Simulation summary

r2SCAN+D3(BJ) predicts that Hf3SSe4Te (P3m1) (+1% uniaxial strain along [11-20], other dimensions held) has a mean distance to the nearest neighbour of 2.662 Å, a shortest distance from Te to its first shell of neighbours of 2.867 Å and a longest distance from Te to its first shell of neighbours of 2.875 Å.

HSE06 gives AuAlSnS₄ (I4̄, tetragonal) (on the lattice of AgAlSnS4) a mean distance to the nearest neighbour of 2.327 Å and a mean distance from the Au site to its 4 nearest neighbours of 2.544 Å.

HSE06 predicts that HgZn₂SeTe₂ (Imm2, orthorhombic) (+1% uniaxial strain along [010], other dimensions held) has a mean distance to the nearest neighbour of 2.625 Å, a shortest distance from Hg to its first shell of neighbours of 2.698 Å and a longest distance from Hg to its first shell of neighbours of 2.809 Å.

PBEsol predicts that Eu₃Mg₂Cu₂P₄ (P3̄m1, trigonal) (on the lattice of Ba3Mg2Cu2P4) has a mean distance to the nearest neighbour of 2.703 Å and a mean distance from the Eu site to its first shell of neighbours of 3.251 Å.

r2SCAN predicts that Rb2SiH6 (Fm-3m) (on the lattice of Cs2SiH6) has a mean distance to the nearest neighbour of 1.936 Å and a mean distance from the Rb site to its 12 nearest neighbours of 3.058 Å.

HSE06 predicts that AgPbAlTe₃ (Cm, monoclinic) (on the lattice of AgCdAlTe3) has a mean distance to the nearest neighbour of 2.653 Å and a mean distance from the Pb site to its 4 nearest neighbours of 3.058 Å.

r2SCAN gives Pb2GeSSe2 (Imm2) (on the lattice of Pb2SnSSe2) a mean distance to the nearest neighbour of 2.816 Å and a mean distance from the Ge site to its 6 nearest neighbours of 2.962 Å.

HSE06 predicts that RbNaLiP (R3m, rhombohedral) (on the lattice of RbNaLiAs) has a mean distance to the nearest neighbour of 2.917 Å and a mean distance from the P site to its 6 nearest neighbours of 2.805 Å.

r2SCAN predicts that LaPd₄Zn (Cmmm, orthorhombic) (-4.5% biaxial strain in the (100) plane, other dimensions held) has a mean distance to the nearest neighbour of 2.566 Å, a shortest distance from Zn to its first shell of neighbours of 2.507 Å and a longest distance from Zn to its first shell of neighbours of 2.530 Å.

r2SCAN gives YRu2Ga2C (P4/mmm) (on the lattice of YFe2Ga2C) a mean distance to the nearest neighbour of 2.195 Å and a mean distance from the Ru site to its 2 nearest neighbours of 1.914 Å.

r2SCAN predicts that CaLiAl (P6̄2m, hexagonal) (on the lattice of CaMgAl) has a mean distance to the nearest neighbour of 3.023 Å and a mean distance from the Li site to its 12 nearest neighbours of 3.308 Å.

r2SCAN gives Ta₂Mo₃Ni (R3̄m, rhombohedral) a mean distance to the nearest neighbour of 2.686 Å, a lattice constant a of 5.060 Å, a lattice constant c of 12.83 Å and a mean distance from Mo to its 6 nearest neighbours of 2.550 Å.

HSE06 predicts that SrNbNO2 (I4cm) (+1% uniaxial strain along [110], other dimensions held) has a mean distance to the nearest neighbour of 2.040 Å, a shortest distance from Nb to its first shell of neighbours of 1.803 Å and a longest distance from Nb to its first shell of neighbours of 2.035 Å.

r2SCAN predicts that BaIrNiCu (R3m, rhombohedral) (+1.6% biaxial strain in the (0001) plane, other dimensions held) has a mean distance to the nearest neighbour of 2.603 Å, a shortest distance from Ni to its first shell of neighbours of 2.491 Å and a longest distance from Ni to its first shell of neighbours of 2.535 Å.

PBEsol gives BaZn₂GeAl (I4mm, tetragonal) (on the lattice of BaZn2GeSi) a mean distance to the nearest neighbour of 2.702 Å and a mean distance from the Al site to its 5 nearest neighbours of 2.556 Å.

r2SCAN predicts that ZnIn₂SnN₄ (I4̄, tetragonal) (+4.5% shear strain between [100] and [001]) has a mean distance to the nearest neighbour of 2.081 Å, a shortest distance from Zn to its first shell of neighbours of 2.042 Å and a longest distance from Zn to its first shell of neighbours of 2.076 Å.

PBEsol predicts that TaO (P4/nmm) (on the lattice of VO) has a mean distance to the nearest neighbour of 2.019 Å and a mean distance from the Ta site to its 6 nearest neighbours of 2.111 Å.

HSE06 gives ferric niobate (Pnc2, orthorhombic) (on the lattice of ScNbO4) a mean distance to the nearest neighbour of 1.936 Å and a mean distance from the Fe site to its 6 nearest neighbours of 2.078 Å.

PBEsol gives zinc metavanadate (C2, monoclinic) a mean distance to the nearest neighbour of 1.733 Å, a shortest distance from O to its first shell of neighbours of 1.652 Å and a longest distance from O to its first shell of neighbours of 1.979 Å.

r2SCAN gives HfPd₆Cd (P4/mmm, tetragonal) (on the lattice of HfPd6In) a mean distance to the nearest neighbour of 2.796 Å and a mean distance from the Cd site to its 12 nearest neighbours of 2.846 Å.

r2SCAN gives Ga₇NAs₆ (R3m, rhombohedral) (on the lattice of In7NAs6) a mean distance to the nearest neighbour of 2.506 Å and a mean distance from the Ga site to its first shell of neighbours of 2.580 Å.

HSE06+D3 predicts that TeP2O6F2 (P-3) (+1% biaxial strain in the (0001) plane, other dimensions held) has a mean distance to the nearest neighbour of 1.574 Å, a shortest distance from Te to its first shell of neighbours of 2.136 Å and a longest distance from Te to its first shell of neighbours of 2.136 Å.

r2SCAN gives NbCo₂Cu (P4/mmm, tetragonal) (on the lattice of NbRh2Cu) a mean distance to the nearest neighbour of 2.664 Å and a mean distance from the Co site to its 12 nearest neighbours of 2.714 Å.

r2SCAN gives AuLiF6 (R-3) (remark: doubtful: two programs disagree under PBEsol) a mean distance to the nearest neighbour of 1.924 Å.